Simulation summary

At the r²SCAN level, La3Mg2Au3Sn (Amm2) shows a bulk modulus K of 67 GPa.
According to r²SCAN, Ta₂Nb₄Si₅ (Ibam) has a mean atomic volume of 15.7 Å³/atom.
According to r2SCAN+rVV10, C17H15ClN2O5 (P-1) has an electron effective mass mn* (density of states) of 19 mₑ, a Nc at room temperature of 2e+21 per cm³, an energy separation between the two lowest conduction bands of 0.00 eV, a mh of 2.8 mₑ, a hole DOS effective mass of 3.6 mₑ and a 300 K effective density of valence-band states NV of 1.7e+20 per cm³.
According to HSE, Fe₂V₃Sb(PO₄)₆ (P1) has a maximum absolute local magnetic moment on Fe (atomic-sphere integration) of 3.52 μB and a maximum absolute local magnetic moment on V (atomic-sphere integration) of 1.53 μB.
At the GW (G0W0 from HSE06) level, CuMg2InSe4 (Cm) shows a renormalisation factor Z at the valence-band maximum of 0.75 and a QP weight at the CBM of 0.80.
According to r²SCAN, LaPd₈ (I4/mmm) has a C11 of 208 GPa, a C12 of 99.6 GPa, a C13 of 131 GPa, a C33 of 171 GPa, a C44 of 55.8 GPa and a C66 of 15.1 GPa.
At the r²SCAN level, LaAu₂Sn₂ (P2₁/m) shows an interband ε2 at 3 eV of 14 and an interband ε2 at 5 eV of 6.8.
At the r²SCAN level, Hf₃In₅ (Cmmm) shows a formation energy of -0.20 eV per atom.
According to r²SCAN, Nb₃W₂Mo₂ (R-3m) has a shear modulus of 92.2 GPa, an E of 246 GPa, a Poisson ratio of 0.33, a ρ of 12 g/cm^3, an inverse volume compressibility of 244 GPa and a universal anisotropy index A^U of 0.49.
At the r²SCAN level, GdCo₂Si₂ (I4/mmm) (remark: metallic, and in good metals electrons carry most of the heat) shows a Pugh ratio (K/G) of 1.43, a vl of 6.23 km/s, a transverse sound velocity of 3.75 km/s, a Debye sound velocity vD of 4.15 km/s, a θD of 505 K and a κph,min of 1.3 W/(m K).
At the r²SCAN level, NbPd₄ (I4/m) (remark: metallic, and in good metals electrons carry most of the heat) shows an electronic thermal conductivity from the Wiedemann–Franz law at room temperature of 30 W/(m K), a Pugh ratio (K/G) of 2.87, a vl of 5.15 km/s, a transverse sound velocity of 2.51 km/s, a Debye sound velocity vD of 2.82 km/s, a θD of 339 K and a κph,min of 0.92 W/(m K).
At the r²SCAN level, silver hydrogen phosphate (P3₁12) shows a principal EFG component Vzz at the H site of 0.55 ×10²¹ V/m², a H quadrupolar asymmetry parameter ηQ of 0.15, an unsigned quadrupole coupling constant (QCC) of H of 0.038 MHz, a position of the highest-frequency peak in the hydrogen NQR spectrum of 0.030 MHz, a principal EFG component Vzz at the P site of 1.00 ×10²¹ V/m² and a P quadrupolar asymmetry parameter ηQ of 0.63.